Computed values

[PBE+D3(BJ)] ZrSe2 (P-3m1, #164): elastic constant C44 = 15.06 GPa, Poisson's ratio (Hill average) = 0.203